{"formula": "methylated amorphous SiO2 as a model for SiOCH, with 2.8 Si–CH3 nm⁻² and 1.4 OH nm⁻²", "case": "reaction Ru(chd)(CO)3 → Ru(chd)(CO)2* + CO (Ru(chd)(CO)3 = tricarbonyl(1,3-cyclohexadiene)ruthenium), lateral cell area 1.45 nm², under 10 Pa of gas", "xc": "transition-state theory on r2SCAN+rVV10", "remark": "this method missed its lab check on sticking probabilities; one patch of a glass that a learned potential made; the slab may have a lower form; with estimated vibrations", "Arrhenius activation energy at 250 °C, relative to the adsorbed state [eV]": 1.58, "log10 of the pre-exponential factor for the reaction from the adsorbed state in s⁻¹ at 250 °C": 12.9, "log k (base 10, k in s⁻¹) for the surface reaction from the adsorbed state at 250 °C": -2.3, "common logarithm of the rate coefficient for the reverse process (per second) at 250 °C": 10.3, "log10 γ (γ = reaction probability per collision) at 250 °C": -15.1}